DFT results

r2SCAN meta-GGA gives Ca-doped ZnO (P63mc, 1.39% of Zn sites substituted, 5.9×10²⁰ cm⁻³) (periodic doping, neutral charge state, lattice vectors held at pristine r2SCAN values, 3m symmetry at the dopant) (remark: not checked against measurements) a mean radius R1 of the first coordination shell of Ca of 2.195 Å, a minimum nearest-neighbour distance of Ca of 2.188 Å, a largest distance from Ca to a nearest neighbor of 2.217 Å, an off-site displacement of the calcium atom of 0.06 Å and a mean nearest-neighbour distance at the substitution site in the pristine host of 1.973 Å.